formula & symmetry & system & method & mean density of states in a window of roughly ±0.2 eV centred on E$_F$ [states/eV per atom] & largest on-site spin moment [Bohr magnetons] & magnitude of the largest atomic orbital magnetic moment [Bohr magnetons] \\
\hline
monoclinic CrCuTe$_4$ & P2/m & +3% (100) biaxial strain & PBEsol+SOC & 0.409 & 2.948 & 0.003 \\